Computed values

Sc6MoO12(0001) surface (R-3) (3 O termination above 3 O and 3 Sc, from the bulk band edges) was studied in r2SCAN, where its electron affinity χ equals 4.19 eV.

Within r2SCAN, the (100) surface of La2RhGa (P21/m) (ending in Ga over La) is found to have an average surface stress (f_xx + f_yy)/2 (positive in tension) of 0.3 N/m.

A nearest-neighbor Vac_Ga–W_In pair in indium gallium zinc oxide (P2/m) (ordered alloy) was studied in HSE06 (remark: W_In–v_Ga can rearrange into a lower defect; W_In(+3) may not be converged; the host may rearrange around v_Ga(0); v_Ga can rearrange into a lower defect), where its binding energy of the complex for Fermi energy at the valence band edge (positive = bound) equals -0.25 eV.

Within r2SCAN with HSE06 band edges, the Li_Cd defect in K3Cd2SbO6 (C2/m) (remark: further charges may be stable) is found to have a full width at half maximum of the emission band at 300 K for electron capture at charge 0 of 0.63 eV.

Within r2SCAN, Cu3VTe3Se(11-20) surface (R3m) (a half layer of Cu2Te2 termination above CuVTeSe, from the bulk band edges) is found to have an electron affinity χ of 3.75 eV.

The Si_Al defect in calcium titanate-type magnesium aluminium oxide (under the most favorable growth conditions for the defect) was studied in r2SCAN with HSE06 band edges, where its formation energy E_f of the defect with charge +1 for a Fermi level at the top of the valence band equals -2.54 eV and its formation energy E_f of the defect with charge -1 for a Fermi level at the top of the valence band equals 9.73 eV.

Within HSE06, dimagnesium silicate(10-10) surface (P-3m1) (SiO termination above 2 O, from the bulk band edges) is found to have an ionization potential (IP) of 9.12 eV.

Within PBE0, a nearest-neighbor N_B–Al_B pair in h-boron nitride (P63/mmc) is found to have a binding energy of the complex for (Al_B–N_B)^{•} formed from Al_B^{×} + N_B^{•} (positive = bound) of 0.53 eV and a binding energy of the complex for (Al_B–N_B)^{×} formed from Al_B^{×} + N_B^{×} (positive = bound) of 0.25 eV.

Within HSE06, a (11-20) slab of trigonal kalsilite (KAlSiO4) (O termination above KAlSiO, from the bulk band edges) is found to have an electron affinity χ of 2.54 eV.

The La_Ca defect in CaZr(SO4)3 (R3c) (under the most favorable growth conditions for the defect) was studied in r2SCAN with HSE06 band edges (remark: further charges may be stable), where its defect formation energy at mid-gap equals 0.21 eV.

Interstitial N in MgSnN2 (I-42d) was studied in HSE06, where its double donor level (+2/+1) above E_v equals 0.56 eV, its double donor level (+2/+1) below E_c equals 1.62 eV, its donor level (+1/0) above E_v equals 1.83 eV and its donor ionization energy (+1/0) equals 0.35 eV.

Within HSE06, a nearest-neighbor Zr_Hf–Sr_Hf pair in ferroelectric orthorhombic hafnium dioxide is found to have a net spin magnetic moment m_s at defect charge 0 of 0 Bohr magnetons and a net spin magnetic moment m_s at defect charge -2 of 0 Bohr magnetons.